Compound, Method, Remark, Thermochemical threshold energy at 0 K [eV]
gas-phase dissociative electron attachment e⁻ + Hf(NMe2)3(OH) → Hf(NMe2)2(OH) + NMe2⁻, B2GP-PLYP-D3(BJ)//ωB97X-D3(BJ), not checked against measurements, 3.71
the gas-phase dissociative electron attachment e⁻ + InMe(NH2) → In(NH2) + CH3⁻, PBE0-D3(BJ)//ωB97X-D3(BJ), not checked against measurements, 0.89